Calculated properties

With r²SCAN, we obtain for Y6InBiO2 (Fm-3m, no. 225) a volume of 22 Å3/atom.
Calculations on TiSn2Se6 (C2/m, no. 12) (-1% (001) biaxial strain) with r2SCAN+rVV10 yield a unit-cell edge length a of 13.72 Å, a unit-cell edge length b of 3.703 Å, a cell parameter along the c axis of 9.138 Å, a mass per unit volume of 5.634 g/cc, an average nearest-neighbor distance of 2.629 Å and a minimum distance from Sn to its nearest neighbors of 2.672 Å.
Calculations on Cs2SnCl5Br (I4mm) with GGA-PBEsol yield a volume of 32 Å3/atom.
With GGA-PBEsol, we obtain for HfNb2Mo (Cmmm, no. 65) a cell parameter along the c axis of 6.856 Å, a mass per unit volume of 10.74 g/cc, an average nearest-neighbor distance of 2.800 Å and an avg. distance from Hf to its 14 NNs of 3.100 Å.
Calculations on Ga5Al3Sb4As4 (Amm2, no. 38) with HSE yield a heat of formation of -0.4 eV/atom.
Calculations on WRe2S5Te (Cm, no. 8) with r2SCAN+D3(BJ) yield a computed bandgap of 0.0 eV.
With rev-vdW-DF2+SOC, we obtain for VCo (Pm-3m, no. 221) a magnetization M of 0.9 Bohr magnetons per atom.
Calculations on Zr4CN3 (Pm, no. 6) (constrained to the Nb4CN3 lattice) with r2SCAN+SOC yield a DOS near EF (about ±0.2 eV) of 0.301 states/eV per atom.
With SCAN+rVV10, we obtain for Br3F (Cmc21, no. 36) (at p = 4 GPa) a computed Eg (direct) of 1.824 eV.
With HSE, we obtain for SrCaSbI (R3m, no. 160) a volume of 38 Å3/atom.
Calculations on Lu2Zr2Ag (I4/mmm, no. 139) (constrained to the Sc2Zr2Ag lattice) with GGA-PBEsol (remark: without LO-TO splitting) yield a highest Γ-point phonon frequency of 188 cm⁻¹.
With r²SCAN, we obtain for Ga3Al2P3N2 (R3m) a volume of 16 Å3/atom.
With optB88-vdW+U, we obtain for CrP2 (P63/mmc, no. 194) (remark: doubtful: the gap is so narrow that the bands may be inverted) an electron band mass of 0.64 m_e.
Calculations on Mo4GeSn3 (P-6m2) with GGA-PBEsol yield a heat of formation of 0.2 eV/atom.
With HSE, we obtain for Pd4Si (Cmmm, no. 65) a B0 of 169 GPa. Experiment gives Pd4Si (amorphous) a bulk modulus of 182 GPa (293 K).
With r2SCAN-L, we obtain for TiNb5W2Al4 (I4mm, no. 107) a volume of 17 Å3/atom.
With GGA-PBEsol, we obtain for LiZrPdGa (F-43m, no. 216) a stiffness matrix element C44 of 97.00 GPa, a ν_VRH of 0.282, a longitudinal sound velocity vl (polycrystalline) of 5.349 km/s, a transverse sound velocity vt of the polycrystalline aggregate of 2.948 km/s and a Debye temperature from elastic wave velocities of 394.0 K.
Calculations on IrAsO4 (I41md) with r²SCAN yield a volume of 10 Å3/atom.
Calculations on LiLa2AgO2Se2 (P-4m2, no. 115) with r2SCAN+D3(BJ)-ATM yield a static dielectric constant of 17.
Calculations on SrNiAgZn (R3m, no. 160) with MACE-MPA-0 (machine-learned potential) yield a volume of 23 Å3/atom.
Calculations on Ba3V2O8 (R-3m, no. 166) (ε_[1-100] = +1.5%, uniaxial) with HSE06+BSE yield a binding energy of the first direct exciton of 1.966 eV and a refractive index n at 589 nm with electron-hole interaction of 1.997.
Calculations on RbNaSe (P4/nmm, no. 129) with r2SCAN+D4 yield a static dielectric constant of 8.
With DFT-LDA, we obtain for AlB3As4 (R3m, no. 160) (at p = 16 GPa) a volume of 14 Å3/atom.
Calculations on Ti2Cr (Cmcm, no. 63) (at p = 4 GPa) with HSE yield a volume of 15 Å3/atom.
With r²SCAN, we obtain for NbNiCo4 (F-43m) a DOS near EF (about ±0.2 eV) of 1.150 states/eV per atom, a spin polarisation near the Fermi level of -58.00 % and a largest local magnetic moment (spin contribution) of 1.780 μ_B.
Calculations on Rb2MnPbS4 (I-42m, no. 121) with r2SCAN+rVV10 (remark: not the ground state) yield a magnetization M of 0.0 Bohr magnetons per atom.
With PET-OMat-S (machine-learned potential), we obtain for AlGa4As5 (R3m, no. 160) a Debye temperature from elastic wave velocities of 328.6 K.
Calculations on GaAl3P3Sb (Cm, no. 8) with GGA-PBEsol yield a volume of 22 Å3/atom.
With HISS, we obtain for HfRuIrSi2 (I-4m2, no. 119) a DOS near EF (about ±0.2 eV) of 0.285 states/eV per atom, a G_Hill of 120.2 GPa, a modulus of elasticity (Hill average) of 308.4 GPa, a stiffness matrix element C11 of 389.9 GPa, a stiffness matrix element C12 of 166.9 GPa and a stiffness matrix element C13 of 149.9 GPa.
Calculations on InAl2Sb3 (I-4m2, no. 119) with MACE-MPA-0 (machine-learned potential) yield a volume of 32 Å3/atom.
With PET-OMAD-S (machine-learned potential), we obtain for BaMg3La2 (P4/mmm, no. 123) (ε_[110] = -3%, uniaxial) a total energy per atom referenced to zero strain of 1.073 meV atom⁻¹ and a uniaxial tensile stress (negative in compression) of -0.438 GPa.
Calculations on AlBN2 (R3m, no. 160) (shear strain of +2.25% between the [1-100] and [0001] directions) with evGW0@r2SCAN yield a computed bandgap of 4.3 eV.